w-BN
functional: DFT-LDA
remark: doubtful: it includes the strain energy of another functional's geometry
energy per atom referenced to the P-6m2 structure: -45.85 meV atom⁻¹

GaS in P63/mmc, started as NiAs type
functional: DFT (PBEsol)
remark: doubtful: it includes the strain energy of another functional's geometry
energy per atom referenced to the P-6m2 structure: 249.9 meV atom⁻¹